Computed values

1. gaseous Mg(iPr-amd)2, name: bis(N,N'-diisopropylacetamidinato)magnesium: G0W0@ωB97X-D3(BJ)//ωB97X-D3(BJ) (remark: not checked against measurements) vertical ionization energy from occupied level 14 (counted from the HOMO, degenerate levels as one) 14.4 eV, vertical ionization energy from occupied level 15 (counted from the HOMO, degenerate levels as one) 15.0 eV, vertical ionization energy from occupied level 16 (counted from the HOMO, degenerate levels as one) 15.7 eV, vertical ionization energy from occupied level 17 (counted from the HOMO, degenerate levels as one) 16.4 eV, vertical ionization energy from occupied level 18 (counted from the HOMO, degenerate levels as one) 17.0 eV, vertical ionization energy from occupied level 19 (counted from the HOMO, degenerate levels as one) 18.5 eV
2. orthorhombic hafnium oxide (HfO₂) [Pca2₁, orthorhombic], Mg_Hf, charge -1, spin 1/2, about C1 symmetry, nucleus: O with 2 Hf at 1.99 to 2.07 Å and 1 Mg at 2.15 Å, 2.67 Å from the atom with the most spin: r2SCAN on HSE06 geometries (remark: this charge is never the stable one; the electron may be partly the host's own; in a test radical the isotropic part was over 25% off the all-electron value) ¹⁷O hyperfine coupling (Axx + Ayy + Azz)/3 -9.93 MHz, ¹⁷O anisotropic hfi parameter (A∥ − a)/2 -10.1 MHz
3. a-InZnO (In:Zn = 1:5), metal atom (of those within 4 Å) whose 1s level changes most at interstitial H (charge +1): LAK ΔSCF on r2SCAN geometries (remark: not checked against measurements; a learned potential made the glass; without the cell's charged background, about 0.2 eV higher per unit of positive charge; some sites include a lasting rearrangement of the glass) mean Zn 2p core-level binding-energy shift over 25 Zn sites (relative to the Zn mean in the defect-free film) 0.19 eV, minimum Zn 2p core-level shift (CLS) across 25 Zn sites, referenced to the mean Zn binding energy in the defect-free film -0.37 eV, Zn 2p core-level binding energy shift relative to the Zn average in the defect-free film (maximum over 25 sites where the atom is Zn) 0.87 eV, average Zn 2p binding energy shift of the 3 Zn atoms coordinated by 3 O, with respect to the Zn average in the defect-free film 0.61 eV, average Zn 2p binding energy shift of the 21 Zn atoms coordinated by 4 O, with respect to the Zn average in the defect-free film 0.14 eV
4. monoclinic ZrO2 [P21/c], Ru on Zr's site, charge +1, spin 3/2, about C1 symmetry, nucleus: O with 1 Ru at 1.87 Å and 2 Zr at 2.15 to 2.23 Å, 1.87 Å from the atom with the most spin: HSE oxygen-17 hyperfine interaction tensor eigenvalue closest to zero 7.03 MHz, oxygen-17 hyperfine interaction tensor eigenvalue with the middle absolute value -10.2 MHz, ¹⁷O A-tensor eigenvalue of largest magnitude -15.3 MHz, core spin-polarisation contribution to A_iso(¹⁷O) 9.00 MHz
5. amorphous 2:1:3 indium-gallium-zinc oxide, O atom (bonded to 4 In at 2.08 to 2.40 Å), defect-free, melt-quenched sample 6: r²SCAN (remark: such values missed their lab check; a learned potential made the glass) C_Q (e²qQ/h) of ¹⁷O -2.37 MHz, quadrupolar asymmetry parameter ηQ 0.49
6. reaction H2O* + O* → 2 OH* on Ni-terminated δ-Ni2Si(100) (axes b < a < c) precovered with 15.3 Si per nm², supercell area of 1.05 nm²: r2SCAN+rVV10//rev-vdW-DF2 (remark: the same calculation in rev-vdW-DF2 missed its lab check on clean surfaces' barriers; the top lies below the separated reactants or products) reverse barrier height, Eb,rev, from products at infinite separation on the surface 0.02 eV, difference in gas-referenced transition-state energy between the covered and clean surfaces (covered − clean) -1.58 eV
7. amorphous 4:1:1 indium-gallium-zinc oxide, O atom (bonded to 1 In, 1 Ga and 1 Zn at 1.82 to 2.11 Å), defect-free, melt-quenched sample 5: HSE06 on r2SCAN geometries (remark: such values missed their lab check; a learned potential made the glass) C_Q (e²qQ/h) of ¹⁷O 5.07 MHz
8. SiBr adsorbed on a Si-terminated ZrSi₂(021) slab (axes c < a < b): RPBE//rev-vdW-DF2 (remark: the same calculation in rev-vdW-DF2 missed its lab check) formation energy taking SiH₄(g), HBr(g) and H₂(g) as reference states -1.36 eV